DFT results

Calculations on Ce_Dy in cubic dysprosium oxide (Ia-3, #206) (on the 8a site with 6 O neighbours at a mean 2.28 Å, with the pure elements as reservoirs) with HSE (remark: a hybrid suits this metal reservoir poorly; the guest's 4f shell is frozen; not checked against measurements) yield a formation energy with Fermi level in mid gap of -0.81 eV, a most stable charge with Fermi level in mid gap of 1 e, a formation energy with Fermi level at valence band top (charge +1) of -3.54 eV, a formation energy with Fermi level at valence band top (charge 0) of -0.34 eV and a formation energy with Fermi level at valence band top (charge -1) of 5.03 eV.
With rev-vdW-DF2 with HSE06 band edges, we obtain for Ta_Al in cubic ordered AlSb0.75As0.25 (P-43m, #215) (an ordered alloy, with the pure elements as reservoirs) (remark: not checked against measurements) a formation energy with Fermi level in mid gap of 3.19 eV and a most stable charge with Fermi level in mid gap of 1 e.
With r²SCAN with HSE06 band edges, we obtain for Fe_Y in rhombohedral yttrium oxyfluoride (in the growth that favours it most, with chemical potentials relative to the elements of -2.62 eV for Fe and -8.27 eV for Y) (remark: not checked against measurements) a formation energy with Fermi level in mid gap of 1.12 eV.
With HSE, we obtain for Mg_Zn in zinc-blende ZnS (F-43m, #216) (with the pure elements as reservoirs) (remark: not checked against measurements) a formation energy with Fermi level in mid gap of -1.05 eV, a most stable charge with Fermi level in mid gap of 0.00 e and a formation energy with Fermi level at valence band top (charge 0) of -1.05 eV.
With HSE, we obtain for Bi_Mo in rhombohedral molybdenum disulfide (with the pure elements as reservoirs) (remark: a hybrid suits this metal reservoir poorly; not checked against measurements) a formation energy with Fermi level in mid gap of 6.43 eV, a most stable charge with Fermi level in mid gap of -1 e, a formation energy with Fermi level at valence band top (charge 0) of 6.91 eV, a formation energy with Fermi level at valence band top (charge -1) of 7.08 eV and a formation energy with Fermi level at valence band top (charge -2) of 8.16 eV.
With r²SCAN+rVV10 with HSE06 band edges, we obtain for B_i in cubic ordered Mg0.75Cd0.25Te (P-43m, #215) (an ordered alloy, with the pure elements as reservoirs) (remark: a lower state may be missing; not checked against measurements) a formation energy with Fermi level in mid gap of 4.29 eV and a most stable charge with Fermi level in mid gap of 1 e.
Calculations on Pt on Ga's site in Ga7AlAs8 (F-43m) (an ordered alloy, on the 4a site with 4 As neighbours at a mean 2.46 Å, with the pure elements as reservoirs) with rev-vdW-DF2 with HSE06 band edges (remark: not checked against measurements) yield a formation energy with Fermi level in mid gap of 1.67 eV and a most stable charge with Fermi level in mid gap of 0.00 e.
Calculations on Br_P in cubic ordered Ga0.75Al0.25P (P-43m, #215) (an ordered alloy, with the pure elements as reservoirs) with HSE (remark: not checked against measurements) yield a formation energy with Fermi level in mid gap of 1.57 eV, a most stable charge with Fermi level in mid gap of 2 e, a formation energy with Fermi level at valence band top (charge +2) of -0.71 eV, a formation energy with Fermi level at valence band top (charge +1) of 0.97 eV and a formation energy with Fermi level at valence band top (charge 0) of 2.89 eV.
Calculations on W_Al in cubic ordered In0.25Al0.75P (P-43m, #215) (an ordered alloy, with the pure elements as reservoirs) with r²SCAN with HSE06 band edges (remark: not checked against measurements) yield a formation energy with Fermi level in mid gap of 3.40 eV and a most stable charge with Fermi level in mid gap of 1 e.
Calculations on Ir_Mg in orthorhombic ordered Mg0.5Zn0.5O (Pmc21, #26) (an ordered alloy, with the pure elements as reservoirs) with HSE (remark: a hybrid suits this metal reservoir poorly; not checked against measurements) yield a formation energy with Fermi level in mid gap of 7.15 eV, a most stable charge with Fermi level in mid gap of 1 e, a formation energy with Fermi level at valence band top (charge +3) of 2.37 eV, a formation energy with Fermi level at valence band top (charge +2) of 3.51 eV, a formation energy with Fermi level at valence band top (charge +1) of 5.21 eV and a formation energy with Fermi level at valence band top (charge 0) of 7.89 eV.
With r²SCAN with HSE06 band edges, we obtain for Pb_Hf in tetragonal hafnium silicate (I41/amd, #141) (with the pure elements as reservoirs) (remark: not checked against measurements) a formation energy with Fermi level in mid gap of 9.48 eV and a most stable charge with Fermi level in mid gap of -1 e.
With rev-vdW-DF2 with HSE06 band edges, we obtain for W_Zn in tetragonal ordered Mg0.5Zn0.5Se (P-4m2, #115) (an ordered alloy, with the pure elements as reservoirs) (remark: not checked against measurements) a formation energy with Fermi level in mid gap of 4.33 eV and a most stable charge with Fermi level in mid gap of 2 e.
With rev-vdW-DF2 with HSE06 band edges, we obtain for Pt_Al in B3 aluminum antimonide (with the pure elements as reservoirs) (remark: not checked against measurements) a formation energy with Fermi level in mid gap of 1.50 eV and a most stable charge with Fermi level in mid gap of -1 e.
Calculations on Bi_S in hawleyite (cadmium sulfide) (with the pure elements as reservoirs) with HSE (remark: not checked against measurements) yield a formation energy with Fermi level in mid gap of 3.33 eV, a most stable charge with Fermi level in mid gap of 0.00 e, a formation energy with Fermi level at valence band top (charge +3) of 1.44 eV, a formation energy with Fermi level at valence band top (charge +1) of 2.37 eV, a formation energy with Fermi level at valence band top (charge 0) of 3.33 eV and a formation energy with Fermi level at valence band top (charge -1) of 4.85 eV.
Calculations on Ir on Ti's site in rhombohedral BaTiO3 (R3m) (with the pure elements as reservoirs) with HSE (remark: a hybrid suits this metal reservoir poorly; not checked against measurements) yield a formation energy with Fermi level in mid gap of 7.88 eV, a most stable charge with Fermi level in mid gap of -1 e, a formation energy with Fermi level at valence band top (charge +4) of 3.80 eV, a formation energy with Fermi level at valence band top (charge +3) of 3.96 eV, a formation energy with Fermi level at valence band top (charge +2) of 4.53 eV and a formation energy with Fermi level at valence band top (charge +1) of 6.11 eV.
With r²SCAN with HSE06 band edges, we obtain for interstitial H in Zn4SeS3 (P-43m) (an ordered alloy, with the pure elements as reservoirs) (remark: a lower state may be missing; not checked against measurements) a formation energy with Fermi level in mid gap of 1.24 eV and a most stable charge with Fermi level in mid gap of 1 e.
With HSE, we obtain for Gd_Bi in alpha-bismuth telluride (with the pure elements as reservoirs) (remark: the guest's 4f shell is frozen; not checked against measurements) a formation energy with Fermi level in mid gap of -3.42 eV, a most stable charge with Fermi level in mid gap of 0.00 e and a formation energy with Fermi level at valence band top (charge 0) of -3.42 eV.
Calculations on Ge_Se in cubic ordered Mg0.125Zn0.875Se (F-43m, #216) (an ordered alloy, on the 16e site with 4 Zn neighbours at a mean 2.47 Å, with the pure elements as reservoirs) with r²SCAN with HSE06 band edges (remark: not checked against measurements) yield a formation energy with Fermi level in mid gap of 3.99 eV and a most stable charge with Fermi level in mid gap of 0.00 e.
With rev-vdW-DF2 with HSE06 band edges, we obtain for interstitial Pd in ceria (CeO2) (Fm-3m) (with the pure elements as reservoirs) (remark: a lower state may be missing; not checked against measurements) a formation energy with Fermi level in mid gap of 3.06 eV and a most stable charge with Fermi level in mid gap of 2 e.
With HSE, we obtain for Zr on Al's site in MgAl2O4 spinel (Fd-3m) (with the pure elements as reservoirs) (remark: a hybrid suits this metal reservoir poorly; not checked against measurements) a formation energy with Fermi level in mid gap of 0.24 eV, a most stable charge with Fermi level in mid gap of 1 e, a formation energy with Fermi level at valence band top (charge +1) of -3.35 eV, a formation energy with Fermi level at valence band top (charge 0) of 2.38 eV and a formation energy with Fermi level at valence band top (charge -1) of 9.07 eV.
Calculations on Au_Al in monoclinic ordered Sc0.125Al0.875N (Cm, #8) (an ordered alloy, on the 2a site with 4 N neighbours at a mean 1.91 Å, with the pure elements as reservoirs) with HSE (remark: not checked against measurements) yield a formation energy with Fermi level in mid gap of 7.23 eV, a most stable charge with Fermi level in mid gap of -2 e, a formation energy with Fermi level at valence band top (charge +4) of 6.34 eV, a formation energy with Fermi level at valence band top (charge +1) of 7.01 eV, a formation energy with Fermi level at valence band top (charge 0) of 8.18 eV and a formation energy with Fermi level at valence band top (charge -1) of 10.09 eV.
With r²SCAN with HSE06 band edges, we obtain for K on B's site in Al7BN8 (Cm) (an ordered alloy, with the pure elements as reservoirs) (remark: not converged with the cell's size; not checked against measurements) a formation energy with Fermi level in mid gap of 3.31 eV and a most stable charge with Fermi level in mid gap of -2 e.
With rev-vdW-DF2 with HSE06 band edges, we obtain for Rh_Y in YAG (YAG) (Ia-3d, #230) (with the pure elements as reservoirs) (remark: not checked against measurements) a formation energy with Fermi level in mid gap of 9.94 eV and a most stable charge with Fermi level in mid gap of 0.00 e.
Calculations on Cl on S's site in Ge4SeS3 (P-1) (an ordered alloy, on the 2i site with 3 Ge neighbours at a mean 2.44 Å, with the pure elements as reservoirs) with HSE (remark: not checked against measurements) yield a formation energy with Fermi level in mid gap of 0.16 eV, a most stable charge with Fermi level in mid gap of 1 e, a formation energy with Fermi level at valence band top (charge +1) of -0.66 eV and a formation energy with Fermi level at valence band top (charge -1) of 2.04 eV.
Calculations on Nb on Al's site in luzonite Ga3AlAs4 (P-43m) (an ordered alloy, with the pure elements as reservoirs) with HSE (remark: a hybrid suits this metal reservoir poorly; not checked against measurements) yield a formation energy with Fermi level in mid gap of 2.04 eV, a most stable charge with Fermi level in mid gap of 0.00 e, a formation energy with Fermi level at valence band top (charge +1) of 1.65 eV and a formation energy with Fermi level at valence band top (charge 0) of 2.04 eV.
Calculations on interstitial Li in α-SnO (P4/nmm) (with the pure elements as reservoirs) with HSE (remark: an unsure finite-size correction; a lower state may be missing; not checked against measurements) yield a formation energy with Fermi level in mid gap of 0.11 eV and a formation energy with Fermi level at valence band top (charge +1) of -0.06 eV.
With rev-vdW-DF2 with HSE06 band edges, we obtain for Ir on Te's site in alpha-TeO2 (P41212) (with the pure elements as reservoirs) (remark: not checked against measurements) a formation energy with Fermi level in mid gap of 3.15 eV and a most stable charge with Fermi level in mid gap of -1 e.
Calculations on Te_As in cubic ordered AlSb0.125As0.875 (F-43m, #216) (an ordered alloy, on the 24g site with 4 Al neighbours at a mean 2.47 Å, with the pure elements as reservoirs) with r²SCAN with HSE06 band edges (remark: not checked against measurements) yield a formation energy with Fermi level in mid gap of 0.35 eV and a most stable charge with Fermi level in mid gap of 1 e.
Calculations on Gd on Ga's site in GaAl3P4 (P-43m) (an ordered alloy, with the pure elements as reservoirs) with HSE (remark: the guest's 4f shell is frozen; not checked against measurements) yield a formation energy with Fermi level in mid gap of -0.28 eV, a most stable charge with Fermi level in mid gap of 0.00 e and a formation energy with Fermi level at valence band top (charge 0) of -0.28 eV.
Calculations on Be_Ti in macedonite (lead titanate) (with the pure elements as reservoirs) with r²SCAN with HSE06 band edges (remark: not checked against measurements) yield a formation energy with Fermi level in mid gap of 4.07 eV and a most stable charge with Fermi level in mid gap of -2 e.
Calculations on Be_Zr in tetragonal zirconium silicate (I41/amd, #141) (with the pure elements as reservoirs) with rev-vdW-DF2 with HSE06 band edges (remark: not checked against measurements) yield a formation energy with Fermi level in mid gap of 6.69 eV and a most stable charge with Fermi level in mid gap of -2 e.
With r²SCAN+rVV10 with HSE06 band edges, we obtain for B_i in sphalerite-type cadmium telluride (with the pure elements as reservoirs) (remark: a lower state may be missing; not checked against measurements) a formation energy with Fermi level in mid gap of 3.63 eV and a most stable charge with Fermi level in mid gap of 1 e.